Computed values

crystal; space group; case; theory; remark; result; lab value
hexagonal Sb2Te; P-3m1; -; r2SCAN+D3(BJ); -; "unit cell dimension a 4.308 Å; c 17.76 Å"; a = 4.25, c = 17.58 Å
VFe2S4; No. 6; -; DFT (r2SCAN); doubtful: the cell and its end members may not have kept one structure; energy of mixing ΔE_mix (reference states: V3S4 and Fe3S4, both in space group P63/m) 68.33 meV per atom; -
monoclinic gadolinium(III) oxide; -; Sc replacing Gd (Sc_Gd) (site 1 of 3), 16.7% Sc; DFT (r2SCAN); -; "total spin moment per cell 35 μB; maximum local spin moment 6.752 μB"; -
Zr6MnSi2; No. 157; -; r2SCAN+rVV10; -; density of states N(E) averaged over approximately EF ± 0.4 eV 0.991 states/eV per atom; -